First-principles data

PBEsol gives SnPtSr (Pnma) (relaxed using the r2SCAN functional, b the shortest axis and c the longest) a ρ₀λ product along a (constant mean free path approximation) of 30.5 ×10⁻¹⁶ Ω m², a resistivity–mean free path product for transport along b, constant-λ approximation of 19.8 ×10⁻¹⁶ Ω m², a ρλ along the c axis at constant λ of 22.4 ×10⁻¹⁶ Ω m² and a ρ·λ (constant-MFP model, with ρ taken as 3/Tr σ) of 23.4 ×10⁻¹⁶ Ω m². r2SCAN gives B2 CdY (Pm-3m) (cell and coordinates from the r²SCAN meta-GGA) a ρ₀λ product (constant mean free path approximation) of 12.9 ×10⁻¹⁶ Ω m². r2SCAN gives Au2Be (I4/mmm) (r2SCAN structure) a ρ₀λ product along a (constant mean free path approximation) of 8.69 ×10⁻¹⁶ Ω m², a ρλ along the c axis at constant λ of 8.64 ×10⁻¹⁶ Ω m² and a ρ·λ (constant-MFP model, with ρ taken as 3/Tr σ) of 8.67 ×10⁻¹⁶ Ω m². r2SCAN predicts that SrPt2Cd4 (P42/mnm) (r2SCAN structure) has a ρ₀λ product along a (constant mean free path approximation) of 17.5 ×10⁻¹⁶ Ω m², a ρλ along the c axis at constant λ of 11.9 ×10⁻¹⁶ Ω m² and a ρ·λ (constant-MFP model, with ρ taken as 3/Tr σ) of 15.1 ×10⁻¹⁶ Ω m². HSE06 predicts that OsYB4 (Pbam) (DFT-r2SCAN optimised structure, c0 < a0 < b0) has a ρ₀λ product along a (constant mean free path approximation) of 29.0 ×10⁻¹⁶ Ω m², a resistivity–mean free path product for transport along b, constant-λ approximation of 35.1 ×10⁻¹⁶ Ω m², a ρλ along the c axis at constant λ of 39.7 ×10⁻¹⁶ Ω m² and a ρ·λ (constant-MFP model, with ρ taken as 3/Tr σ) of 34.0 ×10⁻¹⁶ Ω m². PBEsol gives Pd3P (Pnma) (DFT-r2SCAN optimised structure, c0 < a0 < b0) a ρ₀λ product along a (constant mean free path approximation) of 16.1 ×10⁻¹⁶ Ω m², a resistivity–mean free path product for transport along b, constant-λ approximation of 18.9 ×10⁻¹⁶ Ω m², a ρλ along the c axis at constant λ of 16.4 ×10⁻¹⁶ Ω m² and a ρ·λ (constant-MFP model, with ρ taken as 3/Tr σ) of 17.0 ×10⁻¹⁶ Ω m². PBEsol predicts that C15 Al2Sc (Fd-3m) (remark: not checked against measurements) has a ρ₀λ product (constant mean free path approximation) of 13.8 ×10⁻¹⁶ Ω m². r2SCAN predicts that yttrium hexaboride (Pm-3m) (cell and coordinates from the r²SCAN meta-GGA) has a ρ₀λ product (constant mean free path approximation) of 15.4 ×10⁻¹⁶ Ω m².